First-principles data

At the r2SCAN meta-GGA level, Am (P6₃/mmc) shows an energy of formation of 0.00 eV/atom.

According to r2SCAN meta-GGA, Ti6As2O (C2/m) has an energy of formation of -1.25 eV/atom.

At the r2SCAN meta-GGA level, BiSc₂NbO₈ (Cmmm) shows an energy of formation of -2.70 eV/atom.

According to r2SCAN meta-GGA, SrSc4Pt5 (P4/mmm) has an energy of formation of -1.22 eV/atom.

According to r2SCAN+rVV10, C₁₆H₁₆N₂O₄Zn (P2/c) has an energy of formation of -0.27 eV/atom.

According to r2SCAN meta-GGA, Rh₂CrIn (I4/mmm) has an energy of formation of -0.32 eV/atom.

According to r2SCAN meta-GGA, Pd₂ZnAl₈ (C2/m) has an energy of formation of -0.32 eV/atom.

At the r2SCAN+rVV10 level, PbY₅Te₄ (I4/m) shows an energy of formation of -1.44 eV/atom.

At the r2SCAN meta-GGA level, MgPd₃Ga₂ (P-3m1) shows an energy of formation of -0.67 eV/atom.

At the r2SCAN meta-GGA level, Sc₇Zr₅ (Cm) shows an energy of formation of 0.06 eV/atom.

According to r2SCAN+U, Ce₅Zr₂O₁₂ (C2/m) has an energy of formation of -3.83 eV/atom.

According to r2SCAN meta-GGA, MnRhZn₆ (P-6m2) has an energy of formation of -0.22 eV/atom.

According to r2SCAN+U, Mn₃PaO₈ (C2/m) has an energy of formation of -2.33 eV/atom.

At the r2SCAN meta-GGA level, FeRh₃Pt₂ (P4/mmm) shows an energy of formation of -0.08 eV/atom.

According to r2SCAN meta-GGA, SrPd4In6 (I-42m) has an energy of formation of -0.58 eV/atom.

At the r2SCAN+rVV10 level, Ba₄BiSbO (I4mm) shows an energy of formation of -1.77 eV/atom.